Calculated properties

## the aqueous cleavage of the Si-C bond of Si(OH)F2-CH2SiH3 (a cluster model of SiC or SiCO) by water, 3 further explicit waters, in pure water, associative path
PBE0-D3(BJ)/SMD//B3LYP-D4 results
remark: this method missed its lab check; in ωB97M-V/SMD it lies below a neighboring minimum, so is no barrier from that side
G_rel of the 1st TS (forming Si–O bond, 25 °C, zero at separated reactants): 37.8 kJ mol⁻¹

## unsupported (110) nanosheet of 3 cation layers taken from cubic rock-salt MgO (Fm-3m), clean surface
r2SCAN+rVV10 results
remark: not checked against measurements
diagonal component of the surface stress tensor along the 2.96 Å cell edge (tension positive): -4.03 N/m
diagonal component of the surface stress tensor perpendicular to the 2.96 Å lattice vector (tension taken as positive): 7.73 N/m
magnitude of the surface stress fxy (x along the 2.96 Å cell edge): 0.00 N/m

## formation of cyclo[CCCHCHCCCHCH]* and H* from cyclo[CCCH2CHCCCHCH]* on the IrAl(110) facet with Al/Ir termination
harmonic transition-state theory on RPBE//rev-vdW-DF2 results
200 °C forward rate constant, log10(k/s⁻¹): 2.0
300 °C forward rate constant, log10(k/s⁻¹): 4.0
400 °C forward rate constant, log10(k/s⁻¹): 5.4
common logarithm of the rate constant of the back reaction in s⁻¹ per site, at 300 °C and unit coverages: 1.7

## otherwise clean Al0.5Ga0.5N(10-10) surface, reaction H* + H* → H2(g) (recombinative desorption) at two bonded surface atoms (Ga-H and N-H), 1.27 nm² surface cell
transition-state theory on rev-vdW-DF2//r2SCAN+rVV10 results
remark: r2SCAN+rVV10 missed its lab check on barriers; one random arrangement of the alloy
common logarithm of the reaction rate constant over the barrier (s⁻¹) at T = 700 °C: 1.7
common logarithm of the reaction rate constant over the barrier (s⁻¹) at T = 900 °C: 3.7
common logarithm of the reaction rate constant over the barrier (s⁻¹) at T = 1100 °C: 5.1

## bare W(110), reaction Mo(C6H6)2 → C12H11Mo* + H* (by C-H scission) at a full inhibitor layer of aniline (bound by aniline → C6H6N* + ½ H2; 2.0 per nm²), 1.48 nm² cell, gas at 10 Pa
transition-state theory on rev-vdW-DF2//r2SCAN+rVV10 results
remark: not checked against measurements; a spectator ligand has slipped on or left its metal; a structure isn't fully relaxed; an unconfirmed saddle; other bonds change too; with estimated vibrations
log10 of the reactive sticking probability at 250 °C: -8.0

## gallium phosphide (F-43m, No. 216), Se_P at the (111) intrinsic stacking fault, in the q = +1 charge state
HSE06 on r2SCAN geometries (VASP) results
remark: not checked against measurements; uncertain by about 0.005 eV from the potential step across the fault
dopant segregation energy at the site closest to the fault plane, taken from the side of the polar fault with the lower dopant energy, negative values meaning segregation is favored: -0.019 eV

## c-indium oxide, Mo_In defect, In site with C2 symmetry, charge state +3, free-carrier scattering neglected
HSE06 (partly with r2SCAN force constants) + T-matrix and Boltzmann transport results
remark: the same calculation in r2SCAN missed its lab check on dopants that give free carriers; the defect's scattering is probably a little low
κL at 300 K with 1 × 10¹⁷ defects/cm³: 12.8 W/(m K)
κph (T = 300 K, n_def = 1 × 10¹⁸ cm⁻³): 12.7 W/(m K)
lattice thermal conductivity at 300 K for a defect concentration of 1 × 10¹⁹ cm⁻³: 12.4 W/(m K)
κph (T = 300 K, N_def = 1 × 10²⁰ cm⁻³): 10.2 W/(m K)
lattice thermal conductivity at 300 K for a defect concentration of 1 × 10²¹ cm⁻³: 5.82 W/(m K)

## ordered Hf0.5Zr0.5O2 (Pc, No. 7), Si_Hf defect, polar orthorhombic phase, Hf and Zr in alternate (001) planes, charge 0, C1 symmetry, local vibrational mode: the 2nd highest of 3
r2SCAN results
remark: its lab check passed, but had no case like this; the structure may be metastable in r2SCAN
harmonic vibrational frequency shift on substituting ³⁰Si for the defect's ²⁸Si: -11.5 1/cm
harmonic isotopic shift on replacing ¹⁶O with ¹⁸O at a site 1.63 Å from the defect's Si: -21.3 1/cm

## Si0.5Ge0.5(100)-(2×1) slab with one Cl adsorbed on each atom of the surface dimers, reaction PCl3 → PCl2* + Cl* (opening one of the surface's Si-Ge bonds), 1.22 nm² periodic slab, gas held at 10 Pa
transition-state theory on optB88-vdW//r2SCAN+rVV10 results
remark: r2SCAN+rVV10 missed its lab check on sticking probabilities; one random arrangement of the alloy
Arrhenius activation energy of the reaction from the adsorbed state at 250 °C: 1.80 eV
log10(k/s⁻¹) from the adsorbed state at 250 °C: -5.3
log10 of the back-reaction rate constant in s⁻¹ at 250 °C: 4.5
log10 of the forward turnover frequency in s⁻¹ at 250 °C, neglecting the reverse reaction: -14.1

## polar orthorhombic (Pca2_1) ZrO2, La on 6.25% of cation sites, Y on 6.25% of cation sites, compensating O vacancies on 3.12% of O sites, zero external stress, random alloy modelled by one Zr28La2Y2O62 SQS
r2SCAN+rVV10 results
remark: the polar phase is strongly distorted
density (ρ): 5.956 g cm⁻³
effective polar phonon wavenumber: 257 1/cm

## monoclinic HfO2 (P21/c), As on O's site, on the O site with 3 Hf neighbours at a mean 2.08 Å, net spin 1 μB at charge +2 and 0 μB at charge +1, in a metastable form at charge +1
HSE06 results
remark: it has rearranged away from the named sites; one charge is never the lowest (negative U); such barriers missed their lab check, and real ones can be far lower
classical activation energy for electron capture at charge +2, from the CC diagram: 1.19 eV
Marcus electron-capture barrier, q = +2: 1.14 eV

## W substituting for Ga, with H added, near the a-Al2O3/a-InGa3Zn2O8 interface, depth in a-InGa3Zn2O8 = 0.6 Å, relative to interface 1
HSE06 results
remark: one site in one model
total spin magnetisation in charge state +1: 1 μ_B
max. Hirshfeld spin per atom (W, q = +1): 0.81 μ_B

## Hf(MeCp)2Me(OMe) adsorbed on bare Cu2O(111), molecularly adsorbed at 0.81 per nm²
RPBE-D3//r2SCAN+rVV10 results
remark: not checked against measurements; at best metastable, as a reacted form is lower in r2SCAN+rVV10
adsorbate binding energy Eb (more negative = stronger binding): -2.24 eV

## Mo(110) (clean surface), reaction Mo(NtBu)2(NMe2)2 → Mo(NtBu)2(NMe2)* + NMe2* (Mo(NtBu)2(NMe2)2 = bis(tert-butylimido)bis(dimethylamido)molybdenum) at a full inhibitor layer of aniline (bound by aniline → C6H6N* + ½ H2; 2.6 per nm²), 1.54 nm² periodic slab, gas held at 10 Pa
transition-state theory on rev-vdW-DF2//r2SCAN+rVV10 results
remark: not checked against measurements; from a constrained structure, not a true saddle; the final products' energy is unknown; with estimated vibrations
log10 of the net rate per site in s⁻¹ at 150 °C, ignoring competing reactions: -38.8
log10 of the net rate per site in s⁻¹ at 250 °C, ignoring competing reactions: -32.8
log10 of the net rate per site in s⁻¹ at 350 °C, ignoring competing reactions: -28.7

## InGaZnO4 in the amorphous state, O atom (bonded to 3 In and 1 Zn; 3.82 Å from the defect) at interstitial H (charge -1; as H on metal; nearest metals Zn at 1.6 Å, Zn at 1.8 Å, Ga at 2.6 Å, Zn at 2.7 Å and In at 3.2 Å)
LAK on r2SCAN geometries results
remark: such values missed their lab check; a learned potential made the glass; usually not the lowest form at this charge; the sign means little, as η is near 1
¹⁷O quadrupole coupling constant (C_Q): 2.11 MHz

## an antiparallel bilayer of boron phosphide on MoS2 with its upper layer shifted 1/6 of the cell's long diagonal from AbA Ac stacking, sites lettered from the bottom, anions in capitals, strained to a common lattice, AbA Ba is at 1/3
r2SCAN+rVV10 results
remark: not checked against measurements
energy relative to AbA Ba stacking: 11.72 meV per unit cell
vdW gap d_vdW (atomic plane to atomic plane): 3.629 Å
electrostatic potential jump from the vacuum below to the vacuum above: 137.5 mV

## H-decorated O vacancy near the interface of amorphous SiO2 on amorphous InGaZnO4 (interface model 2), depth in a-SiO2 = 5.7 Å, relative to interface 2
HISS results
remark: one site in one model; not checked against measurements
H binding energy at fixed charge state q = +1 (free-atom reference, positive = bound): 4.26 eV
H binding energy at fixed charge state q = 0 (free-atom reference, positive = bound): 2.77 eV
binding energy Eb referenced to an isolated H atom, positive for a bound state, for the Fermi level at the conduction band minimum of amorphous InGaZnO4: 3.50 eV

## SiOC(CH3)(CHC(CH3)(O))/Pt(111)
optB88-vdW//rev-vdW-DF2 results
remark: the same calculation in rev-vdW-DF2 missed its lab check; some starts fell apart, so it may be short-lived
formation energy relative to CH4(g), H2O(g), SiH4(g) and H2(g): 2.28 eV

## AlN(0001) with θ(NH2) = 0.75 and θ(NH3) = 0.25 per top-layer Al atom, tricarbonyl(cycloheptatriene)molybdenum adsorbed, 1.00 nm² supercell
ωB97M-V//r2SCAN+rVV10 results
remark: not checked against measurements; the polar slab has an unscreened field
adsorption energy for molecular (undissociated) adsorption, negative if favourable: -0.76 eV

## hydroxylated α-phase Al2O3(0001) with 15.3 bridging OH per nm², after replacing 0.7 OH per nm² with F, 1.37 nm² surface cell
r2SCAN+rVV10 results
mean net atomic charge (Bader) before modification, surface Al that gains 1 added F neighbors: 2.60 e
mean Bader charge of surface Al bonded to 1 added F, after modification: 2.60 e
mean interatomic distance, prior to modification, along the Al–O back bonds that stay intact, for surface Al binding 1 added F: 1.896 Å
mean bond distance from surface Al carrying 1 added F to its back-bonded O neighbors, intact bonds, after modification: 1.884 Å

## nickel monosilicide (Pnma, No. 62), MnP-type phase, lattice parameters b < a < c, strained equibiaxially in tension parallel to (010), stress-free along the normal
r2SCAN results
ΔV/V0 at 16% biaxial strain: 7.3 %
ΔV/V0 at 17% biaxial strain: 8.4 %
ΔV/V0 at 17.6% biaxial strain: 9.0 %
ΔV/V0 at 18% biaxial strain: 9.5 %
ΔV/V0 at 18.5% biaxial strain: 10.1 %
ΔV/V0 at 19% biaxial strain: 10.9 %

## amorphous In-Ga-Zn oxide (In:Ga:Zn = 2:1:2), In atom (bonded to 4 O; 3.99 Å from the defect) at interstitial H (charge -1; as H on metal; nearest metals Zn at 1.6 Å, In at 2.0 Å, Zn at 2.8 Å, Zn at 3.5 Å and Zn at 3.6 Å)
HSE06 on r2SCAN geometries results
remark: such values missed their lab check, which had only other elements; a learned potential made the glass; usually not the lowest form at this charge; the sign means little, as η is near 1
quadrupole coupling constant C_Q of ¹¹⁵In: 232 MHz

## H2O on the 2×1 Si(100) surface, each dimer half OH- and half H-terminated, with the OH ends all on one side of the row, molecularly adsorbed at 0.85 per nm²
RPA+rSE@PBEsol//r2SCAN+rVV10 results
remark: not checked against measurements
adsorbate binding energy Eb (more negative = stronger binding): -0.68 eV

## amorphous 1:3:6 indium-gallium-zinc oxide, O atom (bonded to 1 In and 3 Zn; 2.64 Å from the defect) at an O vacancy (charge 0; the missing O was bonded to 1 Ga and 3 Zn; nearest metals Zn at 1.4 Å, Zn at 1.6 Å, Zn at 2.0 Å, Ga at 2.5 Å and Zn at 2.9 Å)
HSE06 on r2SCAN geometries results
remark: such values missed their lab check; a learned potential made the glass; the sign means little, as η is near 1
¹⁷O quadrupole coupling constant (C_Q): -1.20 MHz

## bare Co(0001) surface versus a methylated amorphous SiO2 surface used to model SiOCH, with 2.8 Si-CH3 and 1.4 OH per nm², initial uptake of bis(ethylcyclopentadienyl)ruthenium after the inhibitor ethanol (100 Pa; a layer with a one-molecule gap in each cell wherever it stays), partial pressure of the precursor: 10 Pa
transition-state theory on optB88-vdW//r2SCAN+rVV10 (no better than guessing on published processes) results
remark: r2SCAN+rVV10 missed its lab check on sticking probabilities; first steps on ideal surfaces, not a film's selectivity; one patch of a glass that a learned potential made; the slab may have a lower form; this approach missed its lab check on selectivity; uptake on Co(0001) is rough; uptake on SiOCH is rough
log10 of the ratio of the uptake rate on Co(0001) to that on SiOCH at 250 °C: 3.2
log10 of the ratio of the uptake rate on Co(0001) to that on SiOCH at 350 °C: 1.9

## sulfur on the Ni sublattice at the Σ3 (111)[1-10] symmetric tilt grain boundary in NiAl with the CsCl structure, segregant areal density 1.76 nm^-2
r2SCAN results
remark: not checked against measurements
most-stable-site segregation energy, bulk NiAl same-site reference, negative when bound: -1.56 eV

## alpha-tin monoxide (P4/nmm, No. 129), Va_Sn defect, charge -2, atom: Sn with 4 O at 2.12 to 2.33 Å, 3.5 Å from the defect
HSE06 ΔSCF on r2SCAN geometries results
remark: such values missed their lab check, which had only other elements
ΔEB(Sn 3d) relative to the perfect crystal: -0.64 eV

## bare RuAl(110), O atom (bonded to C and Si) of intact adsorbed Si(OEt)4, coverage 1.00 per nm²
r2SCAN on r2SCAN+rVV10 geometries results
remark: at best metastable, as a reacted form is lower
atoms-in-molecules (AIM) charge on O in the ground state: -1.38 e
O Bader charge (core-hole state, incl. hole charge): -0.80 e
core-hole-induced increase in the adsorbate's Bader electron count (overestimates CT): 0.65

## rutile TiO2 with 1 Ge for Ti in 8 formula units, (110) film at 0% biaxial strain, space group C2/m, the ideal rutile cell's axes a ≤ b
PBEsol results
remark: the same calculation in r2SCAN+rVV10 missed its lab check; for one orientation of the dopants; r2SCAN+rVV10 missed a lab check of how strain shifts anatase's soft mode; undoped rutile TiO2 comes out much too soft
a-axis soft-mode frequency: 67 1/cm
soft-mode frequency along the b axis: 67 1/cm
soft-mode wavenumber along c: 96 1/cm
soft-mode fraction of the ionic dielectric tensor component ε_ion,aa: 0.34
proportion of the ionic dielectric response along b arising from the soft phonon: 0.34
relative weight of the soft mode in the phonon part of the permittivity (E ∥ c): 0.57

## Co(CO)(NO)(PH3) → Co(CO)(NO) + PH3 (gas phase)
r2SCAN-D4//ωB97X-D3(BJ) results
remark: not checked against measurements
bond dissociation energy D_0: 1.44 eV

## zinc oxide, S_O defect, charge state q = 0
r2SCAN results
on-site force constant of S along the softest direction: 13.3 eV/Å²
on-site force constant of S along the intermediate principal axis: 13.7 eV/Å²
on-site force constant of S along the stiffest direction: 13.7 eV/Å²

## transition state of the gas-phase silylation Pt(CH3)2(cod) + Si2H6 → Pt(SiH3)(CH3)(cod) + SiH3CH3, singlet path, step 2 of 2; cod: 1,5-cyclooctadiene
ωB97X-D3(BJ) results
abs(ν_imag): 227 1/cm
Pt–Si distance for the extra bond between the two reactants: 2.38 Å
Mayer bond order of the additional Pt–Si bond between the two reactants: 0.67
C–Si distance for the extra bond between the two reactants: 2.71 Å
Mayer bond order of the additional C–Si bond between the two reactants: 0.18
q_Hirshfeld (first reactant fragment): 0.24 e